DFT results

## reaction Ru(acac)2(CO)2(g) + 2 CH3CH2OH(g) → Ru(s) + 2 CH3CHO(g) + 9/2 C2H4(g) + 3 CO2(g), acac: acetylacetonate
ωB97M(2) with measured sublimation enthalpies results
remark: the same calculation in ωB97M-V missed its lab check
reaction enthalpy ΔH at T = 298 K: 3.47 eV